{"compound": "Sc5IrCu4", "space_group": "P4/mmm", "method": "DFT-r2SCAN", "remark": "metallic, and in good metals electrons carry most of the heat", "B/G ratio": 2.21, "longitudinal sound velocity vL [km/s]": 5.12, "transverse acoustic velocity [km/s]": 2.72, "Debye velocity [km/s]": 3.04, "TD [K]": 353, "κ_min [W/(m·K)]": 0.89}
{"compound": "Ru(SO4)2", "space_group": "C2/m", "method": "r²SCAN+rVV10", "B/G ratio": 1.82, "longitudinal sound velocity vL [km/s]": 3.53, "transverse acoustic velocity [km/s]": 1.99, "Debye velocity [km/s]": 2.21, "TD [K]": 282, "κ_min [W/(m·K)]": 0.77}
{"compound": "HfTa5Nb6", "space_group": "Immm, #71", "method": "DFT-r2SCAN", "remark": "metallic, and in good metals electrons carry most of the heat", "B/G ratio": 4.05, "longitudinal sound velocity vL [km/s]": 4.35, "transverse acoustic velocity [km/s]": 1.87, "Debye velocity [km/s]": 2.12, "TD [K]": 239, "κ_min [W/(m·K)]": 0.65}
{"compound": "Al2Ti5N3", "space_group": "R-3m", "method": "DFT-r2SCAN", "remark": "metallic, and in good metals electrons carry most of the heat", "B/G ratio": 1.38, "longitudinal sound velocity vL [km/s]": 8.91, "transverse acoustic velocity [km/s]": 5.41, "Debye velocity [km/s]": 5.98, "TD [K]": 770, "κ_min [W/(m·K)]": 2.1}
{"compound": "SrCaAgZn", "space_group": "Amm2, #38", "method": "DFT-r2SCAN", "remark": "metallic, and in good metals electrons carry most of the heat", "B/G ratio": 2.38, "longitudinal sound velocity vL [km/s]": 3.36, "transverse acoustic velocity [km/s]": 1.74, "Debye velocity [km/s]": 1.95, "TD [K]": 189, "κ_min [W/(m·K)]": 0.40}
{"compound": "Zr3Au2Ga4", "space_group": "C2/m, #12", "method": "DFT-r2SCAN", "remark": "metallic, and in good metals electrons carry most of the heat", "B/G ratio": 2.33, "longitudinal sound velocity vL [km/s]": 4.53, "transverse acoustic velocity [km/s]": 2.37, "Debye velocity [km/s]": 2.65, "TD [K]": 300, "κ_min [W/(m·K)]": 0.75}
{"compound": "LaAl3Si2", "space_group": "P6/mmm, #191", "method": "DFT-r2SCAN", "remark": "metallic, and in good metals electrons carry most of the heat", "B/G ratio": 1.94, "longitudinal sound velocity vL [km/s]": 5.99, "transverse acoustic velocity [km/s]": 3.31, "Debye velocity [km/s]": 3.69, "TD [K]": 413, "κ_min [W/(m·K)]": 0.99}
{"compound": "C20H16Cd2N10O16", "space_group": "P-1", "method": "r²SCAN+rVV10", "B/G ratio": 2.18, "longitudinal sound velocity vL [km/s]": 4.11, "transverse acoustic velocity [km/s]": 2.19, "Debye velocity [km/s]": 2.45, "TD [K]": 342, "κ_min [W/(m·K)]": 1.0}
{"compound": "BaMgPdZn", "space_group": "R3m, #160", "method": "DFT-r2SCAN", "remark": "metallic, and in good metals electrons carry most of the heat", "B/G ratio": 2.89, "longitudinal sound velocity vL [km/s]": 3.38, "transverse acoustic velocity [km/s]": 1.64, "Debye velocity [km/s]": 1.85, "TD [K]": 185, "κ_min [W/(m·K)]": 0.42}
{"compound": "MnPt6Cu", "space_group": "Fm-3m, #225", "method": "DFT-r2SCAN", "remark": "metallic, and in good metals electrons carry most of the heat", "B/G ratio": 2.82, "longitudinal sound velocity vL [km/s]": 4.35, "transverse acoustic velocity [km/s]": 2.13, "Debye velocity [km/s]": 2.39, "TD [K]": 291, "κ_min [W/(m·K)]": 0.80}
{"compound": "ordered SnTe0.5S0.5", "space_group": "Pmc21, #26", "method": "r²SCAN+rVV10", "B/G ratio": 1.56, "longitudinal sound velocity vL [km/s]": 3.08, "transverse acoustic velocity [km/s]": 1.81, "Debye velocity [km/s]": 2.01, "TD [K]": 195, "κ_min [W/(m·K)]": 0.40}
{"compound": "La2CoPtO6", "space_group": "R-3, #148", "method": "r²SCAN+U", "B/G ratio": 3.01, "longitudinal sound velocity vL [km/s]": 5.45, "transverse acoustic velocity [km/s]": 2.61, "Debye velocity [km/s]": 2.94, "TD [K]": 377, "κ_min [W/(m·K)]": 1.1}
{"compound": "NaGaGe", "space_group": "P63/mmc", "method": "DFT-r2SCAN", "B/G ratio": 1.46, "longitudinal sound velocity vL [km/s]": 4.25, "transverse acoustic velocity [km/s]": 2.54, "Debye velocity [km/s]": 2.81, "TD [K]": 293, "κ_min [W/(m·K)]": 0.63}
{"compound": "Bi2Ge2S5", "space_group": "P-3m1", "method": "r²SCAN+rVV10", "B/G ratio": 1.56, "longitudinal sound velocity vL [km/s]": 3.69, "transverse acoustic velocity [km/s]": 2.17, "Debye velocity [km/s]": 2.41, "TD [K]": 251, "κ_min [W/(m·K)]": 0.55}
{"compound": "C5H4N2O7U", "space_group": "P21/c, #14", "method": "r²SCAN+rVV10", "B/G ratio": 2.33, "longitudinal sound velocity vL [km/s]": 3.80, "transverse acoustic velocity [km/s]": 1.99, "Debye velocity [km/s]": 2.22, "TD [K]": 302, "κ_min [W/(m·K)]": 0.90}
{"compound": "Ca4AlGe3", "space_group": "Pmm2", "method": "DFT-r2SCAN", "remark": "metallic, and in good metals electrons carry most of the heat", "B/G ratio": 1.32, "longitudinal sound velocity vL [km/s]": 5.44, "transverse acoustic velocity [km/s]": 3.34, "Debye velocity [km/s]": 3.69, "TD [K]": 373, "κ_min [W/(m·K)]": 0.78}
{"compound": "Au4Sn3Sb", "space_group": "I4/mmm, #139", "method": "DFT-r2SCAN", "remark": "metallic, and in good metals electrons carry most of the heat", "B/G ratio": 5.26, "longitudinal sound velocity vL [km/s]": 3.06, "transverse acoustic velocity [km/s]": 1.19, "Debye velocity [km/s]": 1.35, "TD [K]": 141, "κ_min [W/(m·K)]": 0.37}
{"compound": "Ca3Al11", "space_group": "Immm, #71", "method": "DFT-r2SCAN", "remark": "metallic, and in good metals electrons carry most of the heat", "B/G ratio": 1.85, "longitudinal sound velocity vL [km/s]": 6.61, "transverse acoustic velocity [km/s]": 3.71, "Debye velocity [km/s]": 4.13, "TD [K]": 451, "κ_min [W/(m·K)]": 1.1}
{"compound": "Na16Ba6N", "space_group": "Im-3m, #229", "method": "DFT-r2SCAN", "remark": "metallic, and in good metals electrons carry most of the heat", "B/G ratio": 1.91, "longitudinal sound velocity vL [km/s]": 2.75, "transverse acoustic velocity [km/s]": 1.53, "Debye velocity [km/s]": 1.70, "TD [K]": 146, "κ_min [W/(m·K)]": 0.27}
{"compound": "Zr2VCo2", "space_group": "Immm, #71", "method": "DFT-r2SCAN", "remark": "metallic, and in good metals electrons carry most of the heat", "B/G ratio": 3.65, "longitudinal sound velocity vL [km/s]": 5.52, "transverse acoustic velocity [km/s]": 2.47, "Debye velocity [km/s]": 2.79, "TD [K]": 331, "κ_min [W/(m·K)]": 0.93}
{"compound": "CaFeSn(PO4)3", "space_group": "R3c, #161", "method": "r²SCAN+U", "B/G ratio": 2.27, "longitudinal sound velocity vL [km/s]": 7.76, "transverse acoustic velocity [km/s]": 4.09, "Debye velocity [km/s]": 4.57, "TD [K]": 577, "κ_min [W/(m·K)]": 1.6}
{"compound": "Sr3Pd2", "space_group": "R-3, #148", "method": "DFT-r2SCAN", "remark": "metallic, and in good metals electrons carry most of the heat", "B/G ratio": 1.92, "longitudinal sound velocity vL [km/s]": 3.18, "transverse acoustic velocity [km/s]": 1.77, "Debye velocity [km/s]": 1.97, "TD [K]": 186, "κ_min [W/(m·K)]": 0.38}
{"compound": "Sc12Co6Al", "space_group": "Im-3, #204", "method": "DFT-r2SCAN", "remark": "metallic, and in good metals electrons carry most of the heat", "B/G ratio": 1.82, "longitudinal sound velocity vL [km/s]": 5.53, "transverse acoustic velocity [km/s]": 3.11, "Debye velocity [km/s]": 3.46, "TD [K]": 387, "κ_min [W/(m·K)]": 0.92}
{"compound": "Ag2ZnSnTe3S", "space_group": "Cm, #8", "method": "r²SCAN+rVV10", "B/G ratio": 3.32, "longitudinal sound velocity vL [km/s]": 3.47, "transverse acoustic velocity [km/s]": 1.61, "Debye velocity [km/s]": 1.81, "TD [K]": 175, "κ_min [W/(m·K)]": 0.39}
{"compound": "Y3CuSi3", "space_group": "C2/m, #12", "method": "DFT-r2SCAN", "remark": "metallic, and in good metals electrons carry most of the heat", "B/G ratio": 1.40, "longitudinal sound velocity vL [km/s]": 6.18, "transverse acoustic velocity [km/s]": 3.74, "Debye velocity [km/s]": 4.14, "TD [K]": 453, "κ_min [W/(m·K)]": 1.0}
{"compound": "DyPtF7", "space_group": "P21/c, #14", "method": "DFT-r2SCAN", "B/G ratio": 1.73, "longitudinal sound velocity vL [km/s]": 4.00, "transverse acoustic velocity [km/s]": 2.29, "Debye velocity [km/s]": 2.54, "TD [K]": 315, "κ_min [W/(m·K)]": 0.83}
{"compound": "LuAuAl", "space_group": "P-62m, #189", "method": "DFT-r2SCAN", "remark": "metallic, and in good metals electrons carry most of the heat", "B/G ratio": 2.27, "longitudinal sound velocity vL [km/s]": 3.97, "transverse acoustic velocity [km/s]": 2.09, "Debye velocity [km/s]": 2.34, "TD [K]": 257, "κ_min [W/(m·K)]": 0.62}
{"compound": "W2O3(PO4)2", "space_group": "Pnma, #62", "method": "DFT-r2SCAN", "B/G ratio": 1.18, "longitudinal sound velocity vL [km/s]": 4.49, "transverse acoustic velocity [km/s]": 2.84, "Debye velocity [km/s]": 3.12, "TD [K]": 393, "κ_min [W/(m·K)]": 1.0}
{"compound": "Ba2InO4", "space_group": "I4/mmm, #139", "method": "DFT-r2SCAN", "remark": "metallic, and in good metals electrons carry most of the heat", "B/G ratio": 2.26, "longitudinal sound velocity vL [km/s]": 4.91, "transverse acoustic velocity [km/s]": 2.59, "Debye velocity [km/s]": 2.90, "TD [K]": 336, "κ_min [W/(m·K)]": 0.85}
{"compound": "La4Pd3Zn", "space_group": "Pmm2", "method": "DFT-r2SCAN", "remark": "metallic, and in good metals electrons carry most of the heat", "B/G ratio": 4.97, "longitudinal sound velocity vL [km/s]": 3.21, "transverse acoustic velocity [km/s]": 1.28, "Debye velocity [km/s]": 1.45, "TD [K]": 146, "κ_min [W/(m·K)]": 0.36}
{"compound": "CrIr2Zn2", "space_group": "I4/mmm, #139", "method": "DFT-r2SCAN", "remark": "metallic, and in good metals electrons carry most of the heat", "B/G ratio": 2.24, "longitudinal sound velocity vL [km/s]": 4.72, "transverse acoustic velocity [km/s]": 2.50, "Debye velocity [km/s]": 2.79, "TD [K]": 349, "κ_min [W/(m·K)]": 0.95}
{"compound": "Sr2Pt2Al", "space_group": "Fdd2, #43", "method": "DFT-r2SCAN", "remark": "metallic, and in good metals electrons carry most of the heat", "B/G ratio": 2.11, "longitudinal sound velocity vL [km/s]": 3.69, "transverse acoustic velocity [km/s]": 1.99, "Debye velocity [km/s]": 2.22, "TD [K]": 229, "κ_min [W/(m·K)]": 0.51}